According to HSE06 hybrid DFT, CsTl2InCl6 (space group R3) (remark: without LO-TO splitting) has a highest-frequency Γ mode without LO–TO splitting of 263 cm⁻¹.
According to PET-OMAD-S (machine-learned potential), ZnHg5S2Te4 (space group P3m1) (remark: without LO-TO splitting) has a highest-frequency Γ mode without LO–TO splitting of 293 cm⁻¹.
According to r2SCAN meta-GGA, GeCu2O4 (space group C2/c) (+1.2% uniaxial strain along [100]) (remark: without LO-TO splitting) has a highest-frequency Γ mode without LO–TO splitting of 772 cm⁻¹.
According to r2SCAN meta-GGA, La4Ba3Se9 (space group R3) (remark: without LO-TO splitting) has a highest-frequency Γ mode without LO–TO splitting of 211 cm⁻¹.
According to MACE-MPA-0 (machine-learned potential), tetragonal Fe2B (space group I4/mcm) (at 16 GPa) (remark: without LO-TO splitting) has a highest-frequency Γ mode without LO–TO splitting of 594 cm⁻¹.
According to SOGGA, γ′-AlNi3 (+3.6% biaxial strain in the (110) plane) (remark: without LO-TO splitting) has a highest-frequency Γ mode without LO–TO splitting of 352 cm⁻¹.
According to WC, GaInPdBa (space group R3m) (remark: without LO-TO splitting) has a highest-frequency Γ mode without LO–TO splitting of 179 cm⁻¹.
At the r2SCAN meta-GGA level, SnCuAu2 (space group R3m) (-0.5% biaxial strain in the (10-10) plane) (remark: without LO-TO splitting) shows a highest-frequency Γ mode without LO–TO splitting of 181 cm⁻¹.
According to r2SCAN meta-GGA, Ra4AsP3H4 (space group R3m) (remark: without LO-TO splitting) has a highest-frequency Γ mode without LO–TO splitting of 2218 cm⁻¹.
According to r2SCAN meta-GGA, Mo2TiSiC4 (space group P3m1) (remark: without LO-TO splitting) has a highest-frequency Γ mode without LO–TO splitting of 771 cm⁻¹.
At the r2SCAN+D3(BJ)-ATM level, Sr2RbO6At (space group R-3) (remark: without LO-TO splitting) shows a highest-frequency Γ mode without LO–TO splitting of 663 cm⁻¹.
At the r2SCAN meta-GGA level, Si4Ge3Sn (space group P3m1) (remark: without LO-TO splitting) shows a highest-frequency Γ mode without LO–TO splitting of 464 cm⁻¹.
According to DFT (PBEsol), ScAgSn2 (space group P4/mmm) (remark: without LO-TO splitting) has a highest-frequency Γ mode without LO–TO splitting of 223 cm⁻¹.
At the SevenNet-l3i5 (machine-learned potential) level, InZnSc2 (space group P4/mmm) (+6.75% shear strain between [100] and [001]) (remark: without LO-TO splitting) shows a highest-frequency Γ mode without LO–TO splitting of 177 cm⁻¹.
According to PET-MAD-S 1.6 (machine-learned potential), Sn2Ge3S2Te3 (space group Cm) (+0.5% uniaxial strain along [100]) (remark: without LO-TO splitting) has a highest-frequency Γ mode without LO–TO splitting of 259 cm⁻¹.
According to MACE-MPA-0 (machine-learned potential), Al3PtY2 (space group R-3m) (remark: without LO-TO splitting) has a highest-frequency Γ mode without LO–TO splitting of 330 cm⁻¹.
At the HISS level, InAu2Hf (space group Fm-3m) (remark: without LO-TO splitting) shows a highest-frequency Γ mode without LO–TO splitting of 129 cm⁻¹.
At the DFT (PBEsol) level, TaZr2C2 (space group C2/c) (remark: without LO-TO splitting) shows a highest-frequency Γ mode without LO–TO splitting of 661 cm⁻¹.
According to r2SCAN meta-GGA, Sc2MgSe2Te2 (space group P1) (on the lattice of MgGa2Se2Te2) (remark: without LO-TO splitting) has a highest-frequency Γ mode without LO–TO splitting of 315 cm⁻¹.
At the GFN1-xTB (tight binding) level, ordered Ga0.5Al0.5P (space group R3m) (+0.75% biaxial strain in the (0001) plane) (remark: without LO-TO splitting) shows a highest-frequency Γ mode without LO–TO splitting of 362 cm⁻¹.
At the GFN1-xTB (tight binding) level, TaTi3CN3 (space group P4/mmm) (remark: without LO-TO splitting) shows a highest-frequency Γ mode without LO–TO splitting of 789 cm⁻¹.
According to DFT (PBEsol), Ta6C5 (space group C2/m) (+2% biaxial strain in the (001) plane) (remark: without LO-TO splitting) has a highest-frequency Γ mode without LO–TO splitting of 730 cm⁻¹.
At the HSE06 hybrid DFT level, ZrTa3C4 (space group Pmmm) (remark: without LO-TO splitting) shows a highest-frequency Γ mode without LO–TO splitting of 696 cm⁻¹.
At the HISS level, SbAlF6 (space group R-3) (remark: without LO-TO splitting) shows a highest-frequency Γ mode without LO–TO splitting of 632 cm⁻¹.